Simulation summary

an adlayer of NO on Ni/Si-terminated NiSi(010) (axes b < a < c), 1.16 nm² cell
functional: harmonic free energies on rev-vdW-DF2
remark: not checked against measurements; rough, and ignores reactions
θ$_{eq}$(300 °C, 10 Pa NO): 5.2 per nm²
θ$_{eq}$(400 °C, 10 Pa NO): 4.3 per nm²

an isolated pair of neutral Os and Pt atoms, lowest electronic state found, relative to the separate atoms
functional: scalar-relativistic ωB97M-V
remark: not checked against measurements
potential energy of interaction with the atoms 0.45 Å apart: 7773.5 eV
potential energy of interaction with the atoms 0.5 Å apart: 5430.4 eV
potential energy of interaction with the atoms 0.6 Å apart: 2768.1 eV
potential energy of interaction with the atoms 0.7 Å apart: 1525.0 eV
potential energy of interaction with the atoms 0.8 Å apart: 875.5 eV
potential energy of interaction with the atoms 0.9 Å apart: 516.4 eV

dissociative attachment process e + GaClI → Cl + GaI⁻ in the gas phase
functional: ωB97M-V//ωB97X-D3(BJ)
remark: not checked against measurements
thermodynamic threshold (T = 0 K): 1.68 eV

LaOs4Sb12 [Im-3], r2SCAN structure
functional: r2SCAN + Boltzmann transport with a constant relaxation time
remark: this method missed its lab check on Hall coefficients for a constant mean free path
low-field ordinary Hall constant at 295 K (positive if hole-like): 25.2 ×10⁻¹⁰ m³/C

TiN (100), bare, reaction [C2H5O]* + Mo(NtBu)2(NMe2)2 → NMe2* + [C2H5O]Mo(NtBu)2(NMe2) (Mo(NtBu)2(NMe2)2 = bis(tert-butylimido)bis(dimethylamido)molybdenum) at a full inhibitor layer of ethanol (bound by EtOH → C2H5O* + ½ H2; 6.7 per nm²), less one molecule per cell,, surface cell area 1.78 nm², p = 10 Pa
functional: transition-state theory on r2SCAN+rVV10
remark: not checked against measurements; from a constrained structure, not a true saddle; with estimated vibrations
log10 of the attempt frequency for reaction from the adsorbed state in s⁻¹ at 250 °C: 8.6
log10 k$_{fwd}$ (k$_{fwd}$ in s⁻¹, adsorbed reactant) at 250 °C: -15.7

gaseous Al(CH3CH(CH2)CH3)2(CH3), 10 Pa in 100 Pa N$_2$
functional: unimolecular rate theory on PBE0-D3(BJ)
remark: the same calculation in ωB97M-V missed its lab check on main-group rates
log10 of the total first-order rate constant for one-step unimolecular decomposition, in s⁻¹, at 100 °C: -1.7
log10 of the total first-order rate constant for one-step unimolecular decomposition, in s⁻¹, at 200 °C: 1.4
log10 of the total first-order rate constant for one-step unimolecular decomposition, in s⁻¹, at 300 °C: 3.5
log10 of the total first-order rate constant for one-step unimolecular decomposition, in s⁻¹, at 400 °C: 4.9
temperature at which the total single-step unimolecular decomposition rate constant reaches 0.01 s⁻¹: 90 °C

polar o-ZrO$_2$ with 6.25% of the cations replaced by Sr and 3.12% of the O sites left vacant as compensation, zero stress, single Zr$_{30}$Sr$_2$O$_{62}$ SQS, homogeneous polarization switching via Pbcm, O ions crossing the cation planes
functional: DFT (r2SCAN)
remark: not checked against measurements
barrier height for polarization switching: 126.9 meV per formula unit
end-point energy difference of the switching path (final minus initial) at fixed dopant arrangement: 0.1 meV per formula unit
½ΔP on switching, c-axis component: 63.5 μC/cm²

($\bar{1}$01) interface between twin-related β-Ga$_2$O$_3$ domains
functional: DFT-PBEsol
remark: from thin grains and few k-points, so it can be tenths of an eV off; the two grains' band edges are offset, which narrows the gap
position of the highest occupied level relative to the bulk valence band edge: 0.31 eV
lowest unoccupied state relative to the bulk CB minimum: -0.12 eV

the reactant complex of the gas-phase ligand exchange RhF6 + SiH2Cl2 → RhHF5 + SiHCl2F, quartet
functional: ωB97X-D3(BJ)
d(Rh–F) for the bond broken by the reaction: 2.02 angstrom
Mayer bond order (MBO) of the Rh–F bond cleaved during the reaction: 0.38
d(Si–H) for the bond broken by the reaction: 1.46 angstrom
Mayer bond order (MBO) of the Si–H bond cleaved during the reaction: 0.95
separation of the rhodium and hydrogen atoms between which the reaction forms a bond: 3.39 angstrom
bond order (Mayer) of the Rh–H bond formed on going from reactants to products: 0.00

PH$_3$/β-Si$_3$N$_4$(0001) adsorption system with site densities of 6.0 per nm² for NH$_2$ and 6.0 per nm² for NH, 0.67 intact molecules per nm²
functional: RPA@PBEsol//r2SCAN+rVV10
remark: not checked against measurements
E$_{ad}$ (negative values indicate attraction to the surface): -0.15 eV

Al interstitial defect in hydrogenated amorphous silicon nitride with excess Si (SiN:H, 13 at.% H), electron chemical potential at midgap
functional: DFT (r2SCAN)
remark: not checked against measurements; the glass is a bond-switching model
most stable charge state: 1 e

the aqueous cleavage of the Si-Si bond of Si(SiH3)F2-SiH3 (a cluster model of silicon) by F⁻, 3 further explicit waters, etchant at 1 mol/L, an alternative to the lowest path found, associative path
functional: ωB97M-V/SMD//B3LYP-D4
remark: this method missed its lab check; rough, as a constrained structure stands in for a saddle
ΔG‡(25 °C, largest rise from reactants or any earlier minimum): 57.2 kJ mol⁻¹

m-HfO$_2$, Co-for-Hf substitution, charge -1, spin 2, about C1 symmetry, nucleus: Hf with 7 O at 2.04 to 2.26 Å, 3.81 Å from the atom with the most spin
functional: PBEsol on HSE06 geometries
N↑ − N↓ in the atom's Voronoi cell: 0.012 electrons

solid B3N3H6 (SMILES B1NBNBN1), crystalline molecular solid of P43212 symmetry, 4 formula units per primitive unit cell
functional: rev-vdW-DF2
remark: this method missed its lab check on differences between like compounds
vibrational zero-point energy of the vapour relative to the solid: -2.9 kJ mol⁻¹

w-Al$_{0.67}$Sc$_{0.33}$N:La with La at 16.7% of cation sites, Al$_{24}$Sc$_{16}$La$_8$N$_{48}$ SQS (one configuration), (0001) film strained biaxially by +2%, homogeneous +P to -P or reverse switching through the layered hexagonal structure
functional: r2SCAN+rVV10
saddle-point volume per cation site: 24.84 Å3
c/a (TS): 1.355
calculated energy band gap (at the transition state): 1.43 eV

tetragonal AlRe$_2$ [I4/mmm], Al randomly substituted for Re, 6.2 defects per 100 lattice sites, i.e. 9% of the Re sublattice, static lattice, directionally averaged
functional: r2SCAN + Kubo-Greenwood on PBEsol geometries
remark: not checked against measurements
residual resistivity ρ$_0$: 180 μΩ cm
specific residual resistivity of the defects ρ$_0$/c: 29 μΩ cm per % of sites

HfSiO4 [I41/amd], vacancy of Si, charge -1, spin 1/2, about C1 symmetry, nucleus: Hf with 8 O at 1.95 to 2.36 Å, 4.26 Å from the atom with the most spin
functional: hybrid DFT (HSE06)
N↑ − N↓ in the atom's Voronoi cell: 0.002 electrons
d-orbital spin population in the atom's PAW sphere: 0.002 electrons

wz-GaN:Be,Sn with 12.5% Be and 12.5% Sn as percentages of all cation sites, fully relaxed, single Ga$_{36}$Be$_6$Sn$_6$N$_{48}$ SQS
functional: r2SCAN+rVV10
effective number of nearest neighbors of Ga: 4.0
average first-shell bond length of Ga: 1.946 angstrom
effective number of nearest neighbors of Sn: 4.0
average first-shell bond length of Sn: 2.041 angstrom
effective number of nearest neighbors of Be: 4.0
average first-shell bond length of Be: 1.823 angstrom

R-type MoS$_2$ homobilayer with AbA BcB stacking, with +2% biaxial strain applied, stacking notation starts at the bottom, capitals mark anions
functional: r2SCAN+rVV10
remark: not checked against measurements
VB edge position at Γ relative to E$_{vac}$ on the upper side: -5.615 eV
VBM weight on layer 1 from the bottom: 46 %
VBM weight on layer 2 from the bottom: 54 %
K-valley conduction band edge E$_c$ relative to the vacuum level on the upper side: -4.772 eV
share of the CBM partial charge density in layer 1 from the bottom: 100 %
share of the CBM partial charge density in layer 2 from the bottom: 0.00 %

STHs (O-O peroxide defect, q = +2) in a-In-Ga-O (In/Ga = 1/1), sites at the valence band top, averaged
functional: DFT (r2SCAN)
remark: a learned potential made the glass; not checked against measurements, and a related check on crystals missed
(2+/0) thermodynamic transition level below the conduction band edge: 1.42 eV
(2+/0) thermodynamic transition level above the valence band edge: 0.20 eV

clean (110) facet of W, reaction Mo(MeCp)(CO)2(NO) → Mo(MeCp)(CO)(NO)* + CO* (Mo(MeCp)(CO)2(NO) = dicarbonyl(methylcyclopentadienyl)(nitrosyl)molybdenum) at a full inhibitor layer of butanethiol (bound by BuSH → C4H9* + S* + ½ H2; 2.7 per nm²), surface cell area 1.48 nm², p = 10 Pa
functional: transition-state theory on r2SCAN+rVV10
remark: not checked against measurements; from a constrained structure, not a true saddle; other bonds change too; the inhibitors move aside, over an unknown barrier; the top may be a constrained point on the way into the layer; with estimated vibrations
common logarithm of the net per-site reaction rate in s⁻¹ at 150 °C, competition from other reactions ignored: -7.1
common logarithm of the net per-site reaction rate in s⁻¹ at 250 °C, competition from other reactions ignored: -6.7
common logarithm of the net per-site reaction rate in s⁻¹ at 350 °C, competition from other reactions ignored: -6.4

clean Si$_{0.75}$Ge$_{0.25}$(001)-(2×1) surface, pseudomorphically strained to Si (−1.0% strain), reaction SiH3CH3(g) → SiH2CH3* + H* (dissociative adsorption) at the two atoms of one dimer (bare Si and bare Si), 2.36 nm² surface cell
functional: rev-vdW-DF2//r2SCAN+rVV10
remark: r2SCAN+rVV10 missed its lab check on barriers; one random arrangement of the alloy
E$_a$ from the adsorbed state: 0.47 eV
E$_{TS}$ − E(separated reactants): -0.11 eV
backward reaction barrier: 1.93 eV
effective energy barrier (largest climb from any state to any later state on the path): 0.47 eV

amorphous InGaZnO4, O atom (bonded to 1 In and 3 Zn; 3.97 Å from the defect) at interstitial H (charge +1; as a hydroxyl; nearest metals Ga at 2.3 Å, Zn at 2.4 Å, Zn at 2.6 Å, In at 2.8 Å and In at 2.8 Å)
functional: DFT (r2SCAN)
remark: such values missed their lab check; a learned potential made the glass; includes a lasting rearrangement of the glass
C_Q(¹⁷O): 4.70 MHz
quadrupole asymmetry parameter η: 0.52

monoclinic B$_4$C [Cm], Sn-for-C substitution, Wyckoff site 2a, coordination number 6 with B ligands, mean distance 1.74 Å, each chemical potential equal to the energy per atom of the pure element
functional: r2SCAN with HSE06 band edges
remark: not converged with the cell's size; not checked against measurements
defect formation enthalpy with the Fermi energy at midgap: 6.22 eV
preferred defect charge q with the electron chemical potential at mid-gap: 0.00 e